{"compound": "o-HfO₂", "space_group": "Pca2₁", "system": "oxygen divacancy, lowest-energy structure taken separately for each charge", "method": "DD-r2SCAN", "remark": "the supercell may bias an open shell's anisotropy; not checked against measurements", "slope of the formation energy with tensile biaxial strain in the (001) plane (charge +1, Fermi level at the valence band top) [meV/%]": 34, "slope of the formation energy with tensile strain under uniaxial stress along [100] (charge +1, Fermi level at the valence band top) [meV/%]": 10}
{"compound": "beta-Si3N4", "space_group": "P63/m", "system": "Ti on Si's site, in its lowest form at each charge", "method": "DD-r2SCAN", "remark": "the supercell may bias an open shell's anisotropy; not checked against measurements", "slope of the formation energy with tensile biaxial strain in the (001) plane (charge -1, Fermi level at the valence band top) [meV/%]": -184, "slope of the formation energy with tensile strain under uniaxial stress along [100] (charge -1, Fermi level at the valence band top, minimum over orientations) [meV/%]": -98, "slope of the formation energy with tensile strain under uniaxial stress along [100] (charge -1, Fermi level at the valence band top, maximum over orientations) [meV/%]": -28}
{"compound": "alpha-quartz SiO2", "space_group": "P3221", "system": "Cr on Si's site, in its lowest form at each charge", "method": "HSE06", "remark": "the supercell may bias an open shell's anisotropy; not checked against measurements", "slope of the formation energy with tensile biaxial strain in the (001) plane (charge +1, Fermi level at the valence band top) [meV/%]": 2, "slope of the formation energy with tensile strain under uniaxial stress along [100] (charge +1, Fermi level at the valence band top, minimum over orientations) [meV/%]": -2, "slope of the formation energy with tensile strain under uniaxial stress along [100] (charge +1, Fermi level at the valence band top, maximum over orientations) [meV/%]": 7}
{"compound": "α-Al₂O₃", "space_group": "R3̄c", "system": "Ga on the Al site, lowest-energy structure taken separately for each charge", "method": "DD-r2SCAN", "remark": "the supercell may bias an open shell's anisotropy; not checked against measurements", "slope of the formation energy with tensile biaxial strain in the (001) plane (charge +1, Fermi level at the valence band top) [meV/%]": -59, "slope of the formation energy with tensile strain under uniaxial stress along [100] (charge +1, Fermi level at the valence band top, minimum over orientations) [meV/%]": -46, "slope of the formation energy with tensile strain under uniaxial stress along [100] (charge +1, Fermi level at the valence band top, maximum over orientations) [meV/%]": -8}
{"compound": "hafnon (HfSiO₄)", "system": "La on the Hf site, lowest-energy structure taken separately for each charge", "method": "DD-r2SCAN", "remark": "the supercell may bias an open shell's anisotropy; not checked against measurements", "slope of the formation energy with tensile biaxial strain in the (001) plane (charge +1, Fermi level at the valence band top) [meV/%]": -309, "slope of the formation energy with tensile strain under uniaxial stress along [100] (charge +1, Fermi level at the valence band top, minimum over orientations) [meV/%]": -149, "slope of the formation energy with tensile strain under uniaxial stress along [100] (charge +1, Fermi level at the valence band top, maximum over orientations) [meV/%]": -143}
{"compound": "anatase (TiO₂)", "system": "Mn on the Ti site, lowest-energy structure taken separately for each charge", "method": "HSE06", "remark": "the supercell may bias an open shell's anisotropy; not checked against measurements", "slope of the formation energy with tensile biaxial strain in the (001) plane (charge -2, Fermi level at the valence band top) [meV/%]": -180, "slope of the formation energy with tensile strain under uniaxial stress along [100] (charge -2, Fermi level at the valence band top) [meV/%]": -71}
{"compound": "InGaZnO4", "space_group": "P2/m", "system": "Fe on Ga's site, with its cations ordered, in its lowest form at each charge", "method": "HSE06", "remark": "the supercell may bias an open shell's anisotropy; not checked against measurements", "slope of the formation energy with tensile biaxial strain in the (001) plane (charge 0) [meV/%]": -11, "slope of the formation energy with tensile strain under uniaxial stress along [100] (charge 0) [meV/%]": 2}
{"compound": "monoclinic ZrO₂", "space_group": "P2₁/c", "system": "F on the O site, lowest-energy structure taken separately for each charge", "method": "HSE06", "remark": "the supercell may bias an open shell's anisotropy; not checked against measurements", "slope of the formation energy with tensile biaxial strain in the (001) plane (charge 0) [meV/%]": -29, "slope of the formation energy with tensile strain under uniaxial stress along [100] (charge 0) [meV/%]": -24}
{"compound": "β-Ga₂O₃", "system": "Os on the Ga site, lowest-energy structure taken separately for each charge", "method": "HSE06", "remark": "the supercell may bias an open shell's anisotropy; not checked against measurements", "slope of the formation energy with tensile biaxial strain in the (001) plane (charge +1, Fermi level at the valence band top) [meV/%]": -64, "slope of the formation energy with tensile strain under uniaxial stress along [100] (charge +1, Fermi level at the valence band top) [meV/%]": 6}
{"compound": "rutile GeO₂", "system": "Ru on the Ge site, lowest-energy structure taken separately for each charge", "method": "DD-r2SCAN", "remark": "the supercell may bias an open shell's anisotropy; not checked against measurements", "slope of the formation energy with tensile biaxial strain in the (001) plane (charge 0) [meV/%]": -38, "slope of the formation energy with tensile strain under uniaxial stress along [100] (charge 0) [meV/%]": -10}
{"compound": "monoclinic ordered Hf₀.₅Zr₀.₅O₂", "space_group": "Pc", "system": "Si on the Hf site, atomically ordered alloy, global-minimum geometry for each charge state q", "method": "r2SCAN", "remark": "the supercell may bias an open shell's anisotropy; not checked against measurements", "slope of the formation energy with tensile biaxial strain in the (001) plane (charge +1, Fermi level at the valence band top) [meV/%]": -106, "slope of the formation energy with tensile strain under uniaxial stress along [100] (charge +1, Fermi level at the valence band top) [meV/%]": -58}
{"compound": "C-type Sc₂O₃", "system": "Al on the Sc site, lowest-energy structure taken separately for each charge", "method": "DD-r2SCAN", "remark": "the supercell may bias an open shell's anisotropy; not checked against measurements", "slope of the formation energy with tensile biaxial strain in the (001) plane (charge +1, Fermi level at the valence band top, minimum over orientations) [meV/%]": 52, "slope of the formation energy with tensile biaxial strain in the (001) plane (charge +1, Fermi level at the valence band top, maximum over orientations) [meV/%]": 107, "slope of the formation energy with tensile strain under uniaxial stress along [110] (charge +1, Fermi level at the valence band top, minimum over orientations) [meV/%]": 9, "slope of the formation energy with tensile strain under uniaxial stress along [110] (charge +1, Fermi level at the valence band top, maximum over orientations) [meV/%]": 51}
{"compound": "hexagonal La₂O₃", "system": "defect pair of an interstitial H atom and a vacancy on the O sublattice, lowest-energy structure taken separately for each charge", "method": "r2SCAN", "remark": "the spin is unsure; the supercell may bias an open shell's anisotropy; not checked against measurements", "slope of the formation energy with tensile biaxial strain in the (001) plane (charge -2, Fermi level at the valence band top) [meV/%]": -147, "slope of the formation energy with tensile strain under uniaxial stress along [100] (charge -2, Fermi level at the valence band top) [meV/%]": -28}
{"compound": "sinoite (Si₂N₂O)", "system": "Zn on the Si site, lowest-energy structure taken separately for each charge", "method": "DD-r2SCAN", "remark": "the supercell may bias an open shell's anisotropy; not checked against measurements", "slope of the formation energy with tensile biaxial strain in the (001) plane (charge 0) [meV/%]": -137, "slope of the formation energy with tensile strain under uniaxial stress along [100] (charge 0) [meV/%]": -82}
{"compound": "bixbyite In₂O₃", "space_group": "Ia3̄", "system": "vacancy on the In sublattice, lowest-energy structure taken separately for each charge", "method": "DD-r2SCAN", "remark": "the supercell may bias an open shell's anisotropy; not checked against measurements", "slope of the formation energy with tensile biaxial strain in the (001) plane (charge 0, minimum over orientations) [meV/%]": -71, "slope of the formation energy with tensile biaxial strain in the (001) plane (charge 0, maximum over orientations) [meV/%]": 8, "slope of the formation energy with tensile strain under uniaxial stress along [110] (charge 0, minimum over orientations) [meV/%]": -63, "slope of the formation energy with tensile strain under uniaxial stress along [110] (charge 0, maximum over orientations) [meV/%]": 69}
{"compound": "cubic Y2O3", "space_group": "Ia-3", "system": "Zr on Y's site, in its lowest form at each charge", "method": "r2SCAN", "remark": "the supercell may bias an open shell's anisotropy; not checked against measurements", "slope of the formation energy with tensile biaxial strain in the (001) plane (charge 0) [meV/%]": 44, "slope of the formation energy with tensile strain under uniaxial stress along [110] (charge 0, minimum over orientations) [meV/%]": 6, "slope of the formation energy with tensile strain under uniaxial stress along [110] (charge 0, maximum over orientations) [meV/%]": 29}